Simulation summary

When tetragonal silica in I4$_{1}$/amd, no. 141 is calculated with r2SCAN meta-GGA (remark: with most of the surface rearranged), the mean surface energy of the equilibrium shape is 0.69 J/m², the share of the equilibrium shape on its main form of face is 79 %, the flatness of the equilibrium shape is 1, the elongation of the equilibrium shape is 2.32, the sphericity of the equilibrium shape is 0.78 and the formation energy of a 5 nm particle is -2.868 eV per atom. Experiment gives SiO2 (amorphous) a mean surface energy of 0.26 J/m² (296 K, total surface energy, anhydrous, heat of solution).

When tetragonal AlZrTe in P4/nmm, no. 129 is calculated with r2SCAN meta-GGA, the mean surface energy of the equilibrium shape is 0.53 J/m², the share of the equilibrium shape on its main form of face is 55 %, the flatness of the equilibrium shape is 3.02, the elongation of the equilibrium shape is 1, the sphericity of the equilibrium shape is 0.75 and the formation energy of a 5 nm particle is -0.564 eV per atom.

We ran r2SCAN meta-GGA on trigonal Ti$_{3}$CN in P3$_{1}$12, no. 151 and found that its mean surface energy of the equilibrium shape is 2.02 J/m², its share of the equilibrium shape on its main form of face is 96 %, its sphericity of the equilibrium shape is 0.82 and its formation energy of a 5 nm particle is -1.110 eV per atom.

When trigonal barium aluminosilicate in P$\bar{3}$, no. 147 is calculated with r2SCAN meta-GGA, the mean surface energy of the equilibrium shape is 0.85 J/m², the share of the equilibrium shape on its main form of face is 66 %, the flatness of the equilibrium shape is 1.54, the elongation of the equilibrium shape is 1, the sphericity of the equilibrium shape is 0.83 and the formation energy of a 5 nm particle is -3.161 eV per atom.

When monoclinic thallium monosulfide in C2/c, no. 15 is calculated with r2SCAN+rVV10, the mean surface energy of the equilibrium shape is 0.38 J/m², the share of the equilibrium shape on its main form of face is 26 %, the flatness of the equilibrium shape is 1.47, the elongation of the equilibrium shape is 1.01, the sphericity of the equilibrium shape is 0.92 and the formation energy of a 5 nm particle is -0.234 eV per atom.

When trigonal Zr$_{2}$O in P$\bar{3}$m1, no. 164 is calculated with r2SCAN meta-GGA, the mean surface energy of the equilibrium shape is 1.63 J/m², the share of the equilibrium shape on its main form of face is 38 %, the flatness of the equilibrium shape is 1.29, the elongation of the equilibrium shape is 1, the sphericity of the equilibrium shape is 0.91 and the formation energy of a 5 nm particle is -1.697 eV per atom.

We ran r2SCAN meta-GGA on tetragonal Gd$_{2}$Bi$_{4}$O$_{9}$ in I4/m, no. 87 and found that its mean surface energy of the equilibrium shape is 0.21 J/m², its share of the equilibrium shape on its main form of face is 77 %, its flatness of the equilibrium shape is 1, its elongation of the equilibrium shape is 4.04 and its formation energy of a 5 nm particle is -2.055 eV per atom.

When cubic BaMg$_{3}$CdTe$_{5}$ in P2$_{1}$3, no. 198 is calculated with r2SCAN+rVV10 (remark: with most of the surface rearranged), the mean surface energy of the equilibrium shape is 0.42 J/m², the flatness of the equilibrium shape is 1, the elongation of the equilibrium shape is 1 and the formation energy of a 5 nm particle is -0.974 eV per atom.

We ran r2SCAN meta-GGA on Nb20WO53 in P4/m (remark: with most of the surface rearranged) and found that its mean surface energy of the equilibrium shape is 0.46 J/m², its share of the equilibrium shape on its main form of face is 69 %, its flatness of the equilibrium shape is 1, its elongation of the equilibrium shape is 1.24, its sphericity of the equilibrium shape is 0.83 and its formation energy of a 5 nm particle is -2.707 eV per atom.

When emplectite BiCuS$_{2}$ is calculated with r2SCAN+D4, the mean surface energy of the equilibrium shape is 0.47 J/m², the share of the equilibrium shape on its main form of face is 26 %, the flatness of the equilibrium shape is 1.16, the elongation of the equilibrium shape is 1.12, the sphericity of the equilibrium shape is 0.93 and the formation energy of a 5 nm particle is -0.288 eV per atom.

We ran r2SCAN+rVV10 on monoclinic Ta$_{7}$Se$_{2}$S in Cm, no. 8 and found that its mean surface energy of the equilibrium shape is 0.69 J/m², its share of the equilibrium shape on its main form of face is 74 %, its flatness of the equilibrium shape is 5.3, its elongation of the equilibrium shape is 1.22, its sphericity of the equilibrium shape is 0.57 and its formation energy of a 5 nm particle is -0.337 eV per atom.

We ran r2SCAN meta-GGA on InReO4 in I41/a and found that its mean surface energy of the equilibrium shape is 0.11 J/m², its flatness of the equilibrium shape is 1, its elongation of the equilibrium shape is 1.05, its sphericity of the equilibrium shape is 0.93 and its formation energy of a 5 nm particle is -1.563 eV per atom.

We ran r2SCAN meta-GGA on orthorhombic barium disilicate and found that its mean surface energy of the equilibrium shape is 0.90 J/m², its share of the equilibrium shape on its main form of face is 51 %, its flatness of the equilibrium shape is 1.99, its elongation of the equilibrium shape is 1.13, its sphericity of the equilibrium shape is 0.82 and its formation energy of a 5 nm particle is -3.051 eV per atom.

We ran r2SCAN meta-GGA on tetragonal In$_{3}$Ti$_{8}$O$_{4}$Te$_{8}$ in P4/mmm, no. 123 and found that its mean surface energy of the equilibrium shape is 0.23 J/m², its share of the equilibrium shape on its main form of face is 68 %, its flatness of the equilibrium shape is 5.99, its elongation of the equilibrium shape is 1, its sphericity of the equilibrium shape is 0.59 and its formation energy of a 5 nm particle is -1.340 eV per atom.

When hexagonal KHf$_{2}$Ta$_{3}$N$_{6}$ in P$\bar{6}$m2, no. 187 is calculated with r2SCAN meta-GGA, the mean surface energy of the equilibrium shape is 1.12 J/m², the share of the equilibrium shape on its main form of face is 57 %, the flatness of the equilibrium shape is 2.07, the elongation of the equilibrium shape is 1, the sphericity of the equilibrium shape is 0.84 and the formation energy of a 5 nm particle is -1.216 eV per atom.

We ran r2SCAN meta-GGA on trigonal Mg$_{2}$V$_{4}$B$_{9}$ in P$\bar{3}$m1, no. 164 (face: (1 0 12)) and found that its mean surface energy of the equilibrium shape is 1.13 J/m², its share of the equilibrium shape on its main form of face is 64 %, its flatness of the equilibrium shape is 3.94 and its elongation of the equilibrium shape is 1.

When Li2Sc2Hf5N8 in P-3m1 is calculated with r2SCAN meta-GGA, the mean surface energy of the equilibrium shape is 0.78 J/m², the share of the equilibrium shape on its main form of face is 64 %, the flatness of the equilibrium shape is 4.46, the elongation of the equilibrium shape is 1, the sphericity of the equilibrium shape is 0.60 and the formation energy of a 5 nm particle is -1.727 eV per atom.

We ran r2SCAN+rVV10 on cubic La$_{3}$MgN in Pm$\bar{3}$m, no. 221 and found that its mean surface energy of the equilibrium shape is 0.96 J/m², its share of the equilibrium shape on its main form of face is 53 %, its flatness of the equilibrium shape is 1, its elongation of the equilibrium shape is 1, its sphericity of the equilibrium shape is 0.94 and its formation energy of a 5 nm particle is -0.520 eV per atom.

We ran r2SCAN+rVV10 on MgSb8 in R-3 (remark: with most of the surface rearranged) and found that its mean surface energy of the equilibrium shape is 0.43 J/m², its share of the equilibrium shape on its main form of face is 52 %, its flatness of the equilibrium shape is 1, its elongation of the equilibrium shape is 1.01, its sphericity of the equilibrium shape is 0.93 and its formation energy of a 5 nm particle is 0.107 eV per atom.

When monoclinic CsSc$_{5}$Hf$_{2}$S$_{12}$ in C2/m, no. 12 is calculated with r2SCAN+rVV10, the mean surface energy of the equilibrium shape is 0.44 J/m², the share of the equilibrium shape on its main form of face is 53 %, the flatness of the equilibrium shape is 2.43, the elongation of the equilibrium shape is 1.09, the sphericity of the equilibrium shape is 0.78 and the formation energy of a 5 nm particle is -1.971 eV per atom.

We ran r2SCAN meta-GGA on HfZrO4 in I-4m2 and found that its mean surface energy of the equilibrium shape is 1.11 J/m², its share of the equilibrium shape on its main form of face is 82 %, its flatness of the equilibrium shape is 1, its elongation of the equilibrium shape is 1.24, its sphericity of the equilibrium shape is 0.88 and its formation energy of a 5 nm particle is -3.597 eV per atom.

When orthorhombic Cs$_{2}$Ga$_{2}$O(BO$_{3}$)$_{2}$ in C222$_{1}$, no. 20 is calculated with r2SCAN meta-GGA, the mean surface energy of the equilibrium shape is 0.31 J/m², the share of the equilibrium shape on its main form of face is 70 %, the flatness of the equilibrium shape is 4.59, the elongation of the equilibrium shape is 1.17, the sphericity of the equilibrium shape is 0.61 and the formation energy of a 5 nm particle is -2.220 eV per atom.

We ran r2SCAN meta-GGA on orthorhombic Ba$_{2}$ZnS$_{3}$ in Pnma, no. 62 and found that its mean surface energy of the equilibrium shape is 0.47 J/m², its share of the equilibrium shape on its main form of face is 52 %, its flatness of the equilibrium shape is 1.03, its elongation of the equilibrium shape is 1.49, its sphericity of the equilibrium shape is 0.88 and its formation energy of a 5 nm particle is -1.854 eV per atom.

We ran r2SCAN+rVV10 on hexagonal NaTiW$_{3}$Si$_{8}$N$_{16}$ in P$\bar{6}$m2, no. 187 and found that its mean surface energy of the equilibrium shape is 0.92 J/m², its share of the equilibrium shape on its main form of face is 76 %, its flatness of the equilibrium shape is 6.76, its elongation of the equilibrium shape is 1, its sphericity of the equilibrium shape is 0.55 and its formation energy of a 5 nm particle is -1.054 eV per atom.